Simulation summary

Within r²SCAN+D3(BJ), C₂N₂Te₃ [#62] (+3.6% biaxial strain parallel to (100)) is found to have a cell volume per atom of 27 Å³ per atom.
Ga₆AlNSb₆ [#44] was studied in DFT-PBEsol, where its cell volume per atom equals 25 Å³ per atom.
Within DFT-r2SCAN, Mg₃Zn₃S₂Se₄ [#8] is found to have a cell volume per atom of 23 Å³ per atom.
Within PET-OMat-S (machine-learned potential), Ge2Si7C [Imm2] is found to have a cell volume per atom of 19 Å³ per atom.